Simulation summary

## ordered Hf$_{0.5}$Ti$_{0.5}$N [P4/mmm, #123]
DFT-r2SCAN results
remark: doubtful: it includes the strain energy of another functional's geometry
enthalpy of formation: -1.96 eV atom⁻¹

## KIn2CP [P4mm]
DFT-PBEsol results
enthalpy of formation: 0.46 eV atom⁻¹

## ordered Sn$_{0.5}$Ge$_{0.5}$ [F$\bar{4}$3m, #216]
DFT-PBEsol results
enthalpy of formation: 0.03 eV atom⁻¹

## WNbVSi6 [P2]
rev-vdW-DF2 results
enthalpy of formation: -0.38 eV atom⁻¹

## Mo6PbS8 [R-3]
DFT-PBE results
enthalpy of formation: -0.69 eV atom⁻¹

## H1 I3 K4 [P4/mmm, #123]
DFT-r2SCAN results
remark: doubtful: it includes the strain energy of another functional's geometry
enthalpy of formation: -1.39 eV atom⁻¹

## CuSiC [F-43m]
PET-OMat-S (machine-learned potential) results
enthalpy of formation: 1.32 eV atom⁻¹

## ordered In$_{0.5}$Ga$_{0.5}$S [Pmn2$_{1}$, #31]
rSCAN results
remark: doubtful: it includes the strain energy of another functional's geometry
enthalpy of formation: -0.70 eV atom⁻¹

## Al2 Co1 Cu1 [Pmc2$_{1}$, #26]
DFT-PBE results
remark: doubtful: it includes the strain energy of another functional's geometry
enthalpy of formation: -0.30 eV atom⁻¹

## Al1 Zn1 [P4/mmm, #123]
DFT-PBE results
enthalpy of formation: 0.09 eV atom⁻¹

## InAlSn4P2 [P-6m2]
SevenNet-0 (machine-learned potential) results
enthalpy of formation: 0.09 eV atom⁻¹

## Nb1 O9 Ru2 Sr3 [Cmmm, #65]
revPBE results
remark: doubtful: it includes the strain energy of another functional's geometry
enthalpy of formation: -2.13 eV atom⁻¹